The reaction Si-O + H2O → Si-OH + H-O of one molecule with one Si-O bond in a-SiOₓ (x = 1.5, Si44O66 model) (cleavage of one 1.65 Å bond selected for a low-lying TS, attacked Si coordinated to 3 O and 1 Si, departing O to 2 Si, bond angle 121° at that O) was studied in r2SCAN+rVV10 (remark: the glass is a bond-switching model; the highest of 2 saddles), where its ΔE_ZPE at the TS (vs. free gas + empty glass) equals 0.00 eV.
Off-center C on Al's site in Mo3Al (#223) was studied in r2SCAN meta-GGA (remark: another form has nearly the same energy), where its relaxation volume in a 216-site supercell equals -5.5 Å^3, its minimum interatomic distance between the defect atom and Mo equals 2.20 Å, its off-centre displacement of the C defect atom from its site equals 0.76 Å and its Bader charge on the C point-defect atom equals -1.24 e.
Sc(MeCp)3 adsorbed on Al/Sc-terminated Al3Sc(111) was studied in rev-vdW-DF2, where its smallest bond length between C of the adsorbate and Sc of the surface equals 2.52 Å, its max. Sc-C bond length (adsorbate) equals 2.56 Å and its longest C–C bond in the adsorbed species equals 1.50 Å.
Within one-shot HSE06 on r2SCAN+rVV10 orbitals and geometries, a freestanding (10-10)-oriented film of wurtzite ZnO (P63mc, 6 cation layers thick) (2×1 supercell, 2 H2O adsorbed on each surface per 34 Å² cell) (remark: this method missed its lab check; sensitive to the arrangement of H; the k-mesh can miss a band edge) is found to have an ionization energy from the bulk VBM averaged over both surfaces of 6.83 eV.
Within CCSD(T)//ωB97X-D3(BJ), gaseous SiH2(SH) (name: dihydrido(sulfanyl)silicon) (remark: not checked against measurements) is found to have a vertical ionization potential of 8.14 eV, an adiabatic ionization energy (AIE) of 7.29 eV, an EA_vert of 0.98 eV, an adiabatic electron affinity (AEA) of 1.73 eV and a VDE of the anion of 2.36 eV.
the dissociation of gaseous HfOI2⁺ into HfI2 and O⁺ was studied in ωB97M-V//ωB97X-D3(BJ) (remark: not checked against measurements; spin-contaminated), where its dissociation energy D_0 equals 11.69 eV.
Ga on pristine free-standing 1L h-BN (single atom) was studied in rev-vdW-DF2 on r2SCAN+rVV10 geometries (remark: not checked against measurements), where its energy barrier for passing through the monolayer from the landing site equals 7.13 eV.
Within transition-state theory on r2SCAN+rVV10, the reaction phenol → OPh* + H* (by O-H scission, opening one of the surface's Si-O bonds) on methylated amorphous SiO2 as a model for SiOCH, with 2.8 Si–CH3 nm⁻² and 1.4 OH nm⁻² (A = 1.45 nm², P = 10 Pa) (remark: this method missed its lab check on sticking probabilities; one patch of a glass that a learned potential made; the product can fall back, so it assumes a further step that takes 1 s; the slab may have a lower form) is found to have a log₁₀ of the net reaction rate per surface site (s⁻¹) at 150 °C, side reactions ignored of -4.7, a log₁₀ of the net reaction rate per surface site (s⁻¹) at 250 °C, side reactions ignored of -6.0, a log₁₀ of the net reaction rate per surface site (s⁻¹) at 350 °C, side reactions ignored of -7.2 and a log₁₀ of the net reaction rate per surface site (s⁻¹) at 450 °C, side reactions ignored of -8.0.
a rutile TiO2/GeO2 (110) superlattice (1 and 3 cation planes in turn, stress-free, space group Pmmm) was studied in r2SCAN+rVV10 (remark: not checked against measurements), where its avg. bond distance for Ti equals 1.925 Å, its d_min of Ti bonds equals 1.900 Å, its effective CN of Ti atoms equals 6, its maximum titanium offset with respect to its site in the ideal structure equals 0.00 Å, its avg. bond distance for Ge equals 1.897 Å and its d_min of Ge bonds equals 1.882 Å.
N on O's site in α-Al2O3 (R-3c) (charge +2, spin 1/2, about C1 symmetry, nucleus: Al with 5 O at 1.83 to 1.96 Å and 1 N at 2.11 Å, 2.11 Å from the atom with the most spin) was studied in HSE06 hybrid DFT, where its ²⁷Al quadrupolar coupling constant equals 4.95 MHz, its quadrupole asymmetry parameter equals 0.56, its atomic spin population (Voronoi partitioning) equals 0.004 electrons, its site-projected net spin of s character (PAW sphere) equals -0.002 electrons, its Np↑ − Np↓ in the atom's PAW sphere equals 0.001 electrons and its integrated d spin density inside the atomic PAW sphere equals 0.003 electrons.
TiFe (Pm-3m) (r2SCAN structure) was studied in LAK + Boltzmann transport with a constant mean free path (remark: not checked against measurements), where its transverse orbital magnetoresistance Δρ/ρ at Bλ = 100 T nm (averaged over three axes) equals 0.57 %, its transverse orbital magnetoresistance Δρ/ρ at Bλ = 1000 T nm (averaged over three axes) equals 43 %, its orbital LMR at B × MFP = 100 T nm (mean of three axes) equals 0.032 % and its orbital LMR at B × MFP = 1000 T nm (mean of three axes) equals 0.57 %.
The reaction Si-C + HF → Si-F + H-C of one molecule with one Si-C bond in hydrogenated amorphous silicon carbon nitride (SiCN:H) with 21 at.% H (model composition Si46N32C26H28) (at one 1.91 Å bond picked for a low product, with the attacked Si bonded to 2 N and 2 C, and the leaving C to 1 H and 3 Si at angles of 84°, 114° and 122° to the bond, in the product) was studied in r2SCAN+rVV10 (remark: the glass is a bond-switching model), where its Bader effective charge of the Si being attacked equals 3.10 e, its net Bader charge on the departing C equals -1.41 e, its atoms-in-molecules (AIM) net charge of the molecule's fluorine equals -0.88 e and its QTAIM charge of the transferred H atom equals -0.01 e.